amorphous InGaZnO$_{4}$, In atom (bonded to 5 O; 3.61 Å from the defect) at interstitial H (charge +1; as a hydroxyl; nearest metals Zn at 2.2 Å, In at 2.6 Å, Ga at 2.7 Å, In at 2.8 Å and Ga at 2.9 Å) by LAK on r²SCAN geometries (remark: such values missed their lab check, which had only other elements; a learned potential made the glass) → ¹¹⁵In C_Q -158 MHz
amorphous mixed oxide of indium, gallium and zinc in the atomic proportions 1:2:1, In atom (bonded to 5 O; 3.78 Å from the defect) at an O vacancy holding one H (charge +1; as H on metal; the missing O was bonded to 1 In and 2 Ga; nearest metals Ga at 1.8 Å, In at 1.9 Å, Ga at 2.2 Å, Ga at 3.6 Å and Ga at 3.7 Å) by r²SCAN (remark: such values missed their lab check, which had only other elements; a learned potential made the glass; includes a lasting rearrangement of the glass) → ¹¹⁵In C_Q 203 MHz, asymmetry parameter η of the electric field gradient tensor 0.39
amorphous mixed oxide of indium, gallium and zinc in the atomic proportions 1:1:4, In atom (with a share of the trapped electrons; neighbours O at 2.14, 2.17, 2.22 and 2.24 Å; nearest metal In at 2.90 Å; 4.18 Å from the defect) at interstitial H (charge -1; as a hydroxyl; nearest metals Zn at 2.2 Å, Zn at 2.7 Å, In at 2.7 Å, Zn at 2.7 Å and Zn at 2.8 Å) by LAK on r²SCAN geometries (remark: such values missed their lab check, which had only other elements; a learned potential made the glass; it may ionize in a larger cell; metals trap two of the electrons, and in HSE06 such forms are almost never as stable as charge +1) → ¹¹⁵In C_Q 204 MHz, asymmetry parameter η of the electric field gradient tensor 0.54
amorphous In$_{2}$O$_{3}$, In atom (neighbours O at 2.06, 2.13, 2.13, 2.23 and 2.51 Å; H at 1.79 Å; nearest metal In at 3.16 Å; 1.79 Å from the defect) at interstitial H (charge -1; as H on metal; nearest metals In at 1.8 Å, In at 1.9 Å, In at 2.8 Å, In at 2.9 Å and In at 3.5 Å) by LAK on r²SCAN geometries (remark: such values missed their lab check, which had only other elements; a learned potential made the glass; usually not the lowest form at this charge) → ¹¹⁵In C_Q -192 MHz, asymmetry parameter η of the electric field gradient tensor 0.82
amorphous In-Ga oxide (In:Ga = 3:1), In atom (neighbours O at 2.04, 2.13, 2.13, 2.16 and 2.20 Å; nearest metal Ga at 3.20 Å; 3.71 Å from the defect) at interstitial H (charge +1; as a hydroxyl; nearest metals In at 2.6 Å, In at 2.7 Å, In at 2.8 Å, Ga at 2.9 Å and In at 3.5 Å) by r²SCAN (remark: such values missed their lab check, which had only other elements; a learned potential made the glass) → ¹¹⁵In C_Q 55 MHz, asymmetry parameter η of the electric field gradient tensor 0.70
amorphous In-Ga-Zn oxide (In:Ga:Zn = 2:1:2), In atom (bonded to 5 O; 3.81 Å from the defect) at an O vacancy (charge 0; the missing O was bonded to 3 In and 1 Ga; nearest metals Ga at 1.8 Å, In at 2.0 Å, In at 2.4 Å, In at 2.5 Å and Ga at 3.5 Å) by r²SCAN (remark: such values missed their lab check, which had only other elements; a learned potential made the glass) → ¹¹⁵In C_Q 226 MHz, asymmetry parameter η of the electric field gradient tensor 0.45
amorphous mixed oxide of indium, gallium and zinc in the atomic proportions 3:1:2, In atom (with a share of the trapped electrons; neighbours O at 2.16, 2.16, 2.21, 2.29 and 2.29 Å; nearest metal In at 2.96 Å; 1.89 Å from the defect) at an O vacancy (charge 0; the missing O was bonded to 2 In and 1 Ga; nearest metals In at 1.7 Å, In at 1.9 Å, Ga at 2.3 Å, In at 3.3 Å and In at 3.7 Å) by HSE06 on r²SCAN geometries (remark: such values missed their lab check, which had only other elements; a learned potential made the glass; it may ionize in a larger cell) → ¹¹⁵In C_Q 159 MHz, asymmetry parameter η of the electric field gradient tensor 0.16
amorphous mixed oxide of indium, gallium and zinc in the atomic proportions 2:1:1, In atom (bonded to 6 O; 3.68 Å from the defect) at an O vacancy holding one H (charge -1; as H on metal; the missing O was bonded to 1 In and 2 Ga; nearest metals Ga at 1.9 Å, In at 2.0 Å, Ga at 2.7 Å, Zn at 3.1 Å and Zn at 3.3 Å) by r²SCAN (remark: such values missed their lab check, which had only other elements; a learned potential made the glass; it may ionize in a larger cell; metals trap two of the electrons, and in HSE06 such forms are almost never as stable as charge +1; the sign means little, as η is near 1) → ¹¹⁵In C_Q 220 MHz, asymmetry parameter η of the electric field gradient tensor 0.95
amorphous mixed oxide of indium, gallium and zinc in the atomic proportions 4:2:3, In atom (bonded to 5 O at 2.06 to 2.19 Å), quenched sample no. 6, free of defects by r²SCAN (remark: such values missed their lab check, which had only other elements; a learned potential made the glass) → ¹¹⁵In C_Q 168 MHz, asymmetry parameter η of the electric field gradient tensor 0.73
amorphous mixed oxide of indium, gallium and zinc in the atomic proportions 3:1:1, In atom (bonded to 5 O; to 6 O without the defect; 3.11 Å from the defect) at an O vacancy holding one H (charge +1; as H on metal; the missing O was bonded to 2 In and 2 Zn; nearest metals Zn at 1.8 Å, In at 2.2 Å, Zn at 2.6 Å, In at 3.1 Å and Ga at 3.1 Å) by r²SCAN (remark: such values missed their lab check, which had only other elements; a learned potential made the glass) → ¹¹⁵In C_Q 257 MHz, asymmetry parameter η of the electric field gradient tensor 0.17
amorphous In-Ga-Zn oxide (In:Ga:Zn = 1:1:2), In atom (bonded to 5 O; to 6 O without the defect; 3.36 Å from the defect) at interstitial H (charge -1; as H on metal; nearest metals Zn at 1.7 Å, Zn at 1.7 Å, Ga at 2.5 Å, Zn at 3.0 Å and Ga at 3.2 Å) by LAK on r²SCAN geometries (remark: such values missed their lab check, which had only other elements; a learned potential made the glass; usually not the lowest form at this charge) → ¹¹⁵In C_Q 169 MHz
amorphous In-Zn oxide (In:Zn = 1:1), In atom (bonded to 5 O at 2.05 to 2.57 Å), defect-free, quenched sample 2 by HSE06 on r²SCAN geometries (remark: such values missed their lab check, which had only other elements; a learned potential made the glass) → ¹¹⁵In C_Q 246 MHz
amorphous In-Zn oxide (In:Zn = 2:1), In atom (bonded to 6 O; 2.74 Å from the defect) at interstitial H (charge +1; as a hydroxyl; nearest metals Zn at 2.3 Å, In at 2.6 Å, In at 2.7 Å, In at 2.8 Å and In at 2.8 Å) by r²SCAN (remark: such values missed their lab check, which had only other elements; a learned potential made the glass; the sign means little, as η is near 1) → ¹¹⁵In C_Q -211 MHz, asymmetry parameter η of the electric field gradient tensor 0.94
amorphous ternary oxide containing indium and gallium in a mole ratio of 2 to 1, In atom (bonded to 5 O and 1 H; to 6 O without the defect; 2.13 Å from the defect) at an O vacancy holding two H (charge 0; as two H on metals; the missing O was bonded to 4 In; nearest metals In at 2.1 Å, In at 2.2 Å, In at 2.6 Å, In at 2.6 Å and In at 3.5 Å) by LAK on r²SCAN geometries (remark: such values missed their lab check, which had only other elements; a learned potential made the glass) → ¹¹⁵In C_Q -129 MHz
amorphous In-Ga-Zn oxide (In:Ga:Zn = 2:2:1), In atom (bonded to 6 O at 2.05 to 2.55 Å), defect-free, quenched sample 3 by r²SCAN with semicore states (remark: such values missed their lab check, which had only other elements; a learned potential made the glass) → ¹¹⁵In C_Q -284 MHz
amorphous mixed oxide of indium, gallium and zinc in the atomic proportions 10:1:1, In atom (bonded to 4 O and 1 H; to 5 O without the defect; 2.15 Å from the defect) at an O vacancy holding one H (charge +1; as H on metal; the missing O was bonded to 2 In, 1 Ga and 1 Zn; nearest metals In at 2.1 Å, Zn at 2.2 Å, In at 2.2 Å, Ga at 2.4 Å and In at 3.6 Å) by r²SCAN (remark: such values missed their lab check, which had only other elements; a learned potential made the glass) → ¹¹⁵In C_Q 283 MHz, asymmetry parameter η of the electric field gradient tensor 0.21
amorphous mixed oxide of indium, gallium and zinc in the atomic proportions 4:1:1, In atom (bonded to 5 O; 3.44 Å from the defect) at an O vacancy holding one H (charge -1; as H on metal; the missing O was bonded to 2 In and 1 Ga; nearest metals In at 1.7 Å, In at 1.8 Å, In at 2.1 Å, In at 3.0 Å and In at 3.6 Å) by LAK on r²SCAN geometries (remark: such values missed their lab check, which had only other elements; a learned potential made the glass; it may ionize in a larger cell; metals trap two of the electrons, and in HSE06 such forms are almost never as stable as charge +1) → ¹¹⁵In C_Q 267 MHz